First-principles data

| compound | functional | remark | result |
|---|---|---|---|
| Pm-3m BaZrO3 (100) on C2/m BiSe2 (100) | r2SCAN+rVV10 | - | interface separation energy 0.814 J/m2; shortest film–substrate distance 2.40 Å; interfacial dipole -0.932 eV |
| P2_1/m ZrTe3 (001) on Fm-3m Cu (100) | r2SCAN+rVV10 | - | interface separation energy 1.29 J/m2; shortest film–substrate distance 2.56 Å; V_CPD 0.310 eV |
| Fm-3m PbTe (110) on P4_2/nmc ZrO2 (100), fit 2 | r2SCAN+rVV10 | - | interface separation energy 0.711 J/m2; shortest film–substrate distance 2.36 Å; interfacial dipole 0.952 eV |
| Ir (111) on SnO2 (101) (rutile type) | r2SCAN+rVV10 | this method failed a lab check: a work of adhesion's change between two substrates | work of interfacial separation per unit area 2.09 J/m2; metal–substrate work of adhesion Wa (not exceeding 2σ_metal) 2.09 J/m2; wetting angle θ 106 degrees |
| P4/nmm SrTiN2 (001) on Fd-3m Ge (110), fit 2 | r2SCAN+rVV10 | - | interface separation energy 0.513 J/m2; shortest film–substrate distance 3.17 Å; interfacial dipole -1.78 eV |
| Im-3m Cs (110) on P4_2/n Zr3Si (110) | r2SCAN+rVV10 | - | interface separation energy 0.737 J/m2; shortest film–substrate distance 3.91 Å; V_CPD -1.73 eV |
| P6_3/mmc Zn (0001) on Pmc2_1 AlInN2 (110) [wurtzite (10-10)] | r2SCAN+rVV10 | this method failed a lab check: work of separation | interface separation energy 1.49 J/m2 |
| P6/mmm NbAu2 (10-10) on P-3m1 SrMg2N2 (0001) | r2SCAN+rVV10 | this method failed a lab check: work of separation | interface separation energy 2.37 J/m2 |
| Fm-3m CaF2(110) on R-3 ZnSnF6(01-12) | r2SCAN+rVV10 | - | interface separation energy 0.272 J/m2; shortest film–substrate distance 2.35 Å; interfacial dipole 0.239 eV |
| I4/m XeIF7 (001) on Pbca HfO2 (010) | r2SCAN+rVV10 | - | interface separation energy 0.234 J/m2; shortest film–substrate distance 2.34 Å; interfacial dipole -0.833 eV |
| P-6m2 ZrTe (10-10) on P6_3/mmc Ti (10-11), fit 4 | r2SCAN+rVV10 | - | interface separation energy 2.50 J/m2; shortest film–substrate distance 2.77 Å; V_CPD 0.611 eV |
| Pm-3m Na3OCl (110) on F-43m GaAs (110) | r2SCAN+rVV10 | - | interface separation energy 0.586 J/m2; shortest film–substrate distance 1.80 Å; interfacial dipole -2.01 eV |